Calculated properties

compound  symmetry  system  method  largest host-atom relaxation distance [angstrom]
Al5As2Sb3  I-4m2, tetragonal  neutral Sb interstitial, 30-atom supercell  DFT (PBEsol)  1.823